Within PBEsol Born charges, the cell's unreacted Si-H bonds (3, held in place) around the step SiH2(g) + H* → SiH3* (at a surface Si atom at a step's edge; with very narrow terraces) on hydrogen-covered (000-1) face of 4H-SiC with bilayer-height steps (cell area 2.6 nm²) (remark: not checked against measurements; rough, from few k-points) is found to have a total stretching-mode intensity IIR before the reaction step (surface-normal field) of 16 km/mol.